Formula, Symmetry, Case, Method, Remark, E_f [eV]
Y4Au3Zn, P4/mmm, "neutral Au vacancy (VAu) (8-fold site), pure-element reservoirs, 32-atom supercell", BEEF-vdW, doubtful: it includes the strain energy of another functional's geometry, 2.1
Sc2IrAl, Fm-3m, "neutral Ir vacancy, 32-atom cell, from the pure elements", MACE-MPA-0 (machine-learned potential), -, 2.7
Mg3Cd3STe5, P3m1, "neutral S vacancy (VS), pure-element reservoirs, 48-atom supercell", PET-MAD-S 1.6 (machine-learned potential), -, 2.8
La2RhSi3, P6/mmm, "neutral La-on-Rh antisite defect (LaRh), pure-element reservoirs, 24-atom supercell", HSE06, doubtful: it includes the strain energy of another functional's geometry, 3.9